DFT results

formula, symmetry, method, density of states within about 0.4 eV of the Fermi level [states/eV per atom]
RuPt2CuAl2, P-4m2, r²SCAN, 0.655